sapphire (Al<sub>2</sub>O<sub>3</sub>), Ir<sub>Al</sub>, charge -2, spin 1, about C3 symmetry, nucleus: Al with 6 O at 1.81 to 2.08 Å, 2.76 Å from the atom with the most spin, mean of 3 alike by PBEsol on HSE06 geometries (remark: this charge is never the stable one; the isotropic part lacks core polarization) -> ²⁷Al isotropic hyperfine coupling constant -1.76 MHz, b(²⁷Al) = (A<sub>∥</sub> − A<sub>iso</sub>)/2 0.82 MHz
AlN, S<sub>N</sub>-V<sub>Al</sub> associate, charge +1, spin 3/2, about Cs symmetry, nucleus: Al with 4 N at 1.88 to 1.90 Å, 1.88 Å from the atom with the most spin by DD-PBE0 on HSE06 geometries (remark: the ground state is unsure; the isotropic part lacks core polarization) -> ²⁷Al isotropic hyperfine coupling constant -9.32 MHz, b(²⁷Al) = (A<sub>∥</sub> − A<sub>iso</sub>)/2 0.30 MHz